Calculated properties

4H-SiC (P63mc), Al on Si's site next to a vacancy of C, 4H polytype, charge -2, Cs symmetry, atom: the defect's Al, with 3 C and 1 Si as neighbours | r2SCAN meta-GGA | single-atom (Einstein) wavenumber (stiffest axis, with all other atoms held): 369 cm-1 | single-atom (Einstein) wavenumber (middle axis, with all other atoms held): 346 cm-1 | single-atom (Einstein) wavenumber (softest axis, with all other atoms held): 286 cm-1
bixbyite In$_{2}$O$_{3}$, Al$_{In}$-W$_{In}$ pair, charge +3, C1 symmetry, atom: the defect's Al, with 5 O as neighbours | r2SCAN meta-GGA | single-atom (Einstein) wavenumber (stiffest axis, with all other atoms held): 448 cm-1 | single-atom (Einstein) wavenumber (middle axis, with all other atoms held): 378 cm-1 | single-atom (Einstein) wavenumber (softest axis, with all other atoms held): 332 cm-1
h-BN (P63/mmc), C on B's site next to a vacancy of N, at the measured lattice, charge +1, Cs symmetry, atom: the defect's C, with 2 N as neighbours | RPBE | single-atom (Einstein) wavenumber (stiffest axis, with all other atoms held): 1179 cm-1
wurtzite AlN (P63mc), Be on Al's site next to Sc on Al's site, charge +1, C1 symmetry, atom: the defect's Be, with 3 N as neighbours | RPBE at r²SCAN's lattice | single-atom (Einstein) wavenumber (stiffest axis, with all other atoms held, 72-site cell, one k-point): 609 cm-1
GaN, Cd$_{Ga}$-Be$_{i}$ pair, charge +1, C1 but nearly Cs symmetry, atom: the defect's Be, with 3 N and 5 Ga as neighbours | r2SCAN meta-GGA | single-atom (Einstein) wavenumber (stiffest axis, with all other atoms held): 842 cm-1 | single-atom (Einstein) wavenumber (middle axis, with all other atoms held): 709 cm-1 | single-atom (Einstein) wavenumber (softest axis, with all other atoms held): 506 cm-1
baddeleyite (ZrO$_{2}$), S$_{O}$ center, charge +2, at a 3-fold site of O, C1 symmetry, atom: the defect's S, with 1 O and 3 Zr as neighbours | RPBE at r²SCAN's lattice | single-atom (Einstein) wavenumber (stiffest axis, with all other atoms held): 444 cm-1
CdTe, Cl$_{Te}$-H$_{i}$ pair, charge 0, Cs symmetry, atom: the defect's H, with 2 Cd as neighbours | r2SCAN meta-GGA | single-atom (Einstein) wavenumber (stiffest axis, with all other atoms held): 1436 cm-1 | single-atom (Einstein) wavenumber (middle axis, with all other atoms held): 632 cm-1 | single-atom (Einstein) wavenumber (softest axis, with all other atoms held): 445 cm-1
o-HfO$_{2}$ (Pca2$_{1}$, no. 29), N$_{O}$-Ti$_{Hf}$ pair, charge +3, at a 3-fold site of O, C1 symmetry, atom: the defect's N, with 2 O, 1 Ti and 1 Hf as neighbours | r2SCAN meta-GGA (remark: the structure may be metastable in r2SCAN) | single-atom (Einstein) wavenumber (stiffest axis, with all other atoms held): 778 cm-1 | single-atom (Einstein) wavenumber (middle axis, with all other atoms held): 597 cm-1 | single-atom (Einstein) wavenumber (softest axis, with all other atoms held): 573 cm-1